At the MACE-MPA-0+D3(BJ) (machine-learned potential) level, a Va_Si (q = 0) center in ordered Sn0.5Si0.5O2 (Cmmm, no. 65) (under +0.8% of biaxial strain in the (001) plane ({001} on the underlying tetragonal axes), 24-atom cell, from the pure elements) shows a defect formation enthalpy ΔH_f of 13.4 eV.
According to r2SCAN meta-GGA, a neutral Hf vacancy (site 2 of 2) in Hf2GeSiO8 (I-4m2) (48-atom cell, from the pure elements) (remark: doubtful: it includes the strain energy of another functional's geometry) has a defect formation enthalpy ΔH_f of 19.9 eV.
According to DFT (PBEsol), an Al_Sc (q = 0) center (site 1 of 2) in Sc2AlN3 (C2/m, no. 12) (24-atom cell, from the pure elements) has a defect formation enthalpy ΔH_f of 1.5 eV.
At the DFT (PBEsol) level, a Ti_Ga (q = 0) center (site 2 of 2) in D022-TiGa3 (36-atom cell, Ti-rich) shows a defect formation enthalpy ΔH_f of -0.4 eV.
At the DFT (PBEsol) level, a Va_Al (q = 0) center (site 2 of 6) in Ta2NbWAl12 (Pmmm, no. 47) (32-atom cell, from the pure elements) shows a defect formation enthalpy ΔH_f of 1.6 eV.
At the DFT-LDA level, a Va_As (q = 0) center in zinc blende AlAs (32-atom cell, As-rich) (remark: doubtful: it includes the strain energy of another functional's geometry) shows a defect formation enthalpy ΔH_f of 4.5 eV.
According to DFT (PBE), a Ni_i (q = 0) center in Cs2Ni3Se4 (Fmmm, no. 69) (36-atom cell, from the pure elements) has a defect formation enthalpy ΔH_f of 1.7 eV.
At the DFT (PBE) level, a N_Al (q = 0) center in YAl2N3 (P-3m1, no. 164) (24-atom cell, from the pure elements) shows a defect formation enthalpy ΔH_f of 8.9 eV.
According to DFT (PBEsol), a neutral B interstitial in W2MoN3 (R32) (24-atom cell, from the pure elements) has a defect formation enthalpy ΔH_f of 3.5 eV.
According to DFT (PBEsol), a neutral H interstitial in Zn6S5Se (Cm) (24-atom cell, from the pure elements) (remark: doubtful: it includes the strain energy of another functional's geometry) has a defect formation enthalpy ΔH_f of 2.1 eV.
At the DFT (PBEsol) level, a Se_i (q = 0) center in SnSSe (I41md, no. 109) (24-atom cell, from the pure elements) shows a defect formation enthalpy ΔH_f of 1.1 eV.
According to r2SCAN+D3(BJ), a Va_S (q = 0) center (next to 3 Mo) in NbMoS2Se2 (P3m1, no. 156) (24-atom cell, from the pure elements) has a defect formation enthalpy ΔH_f of 3.7 eV.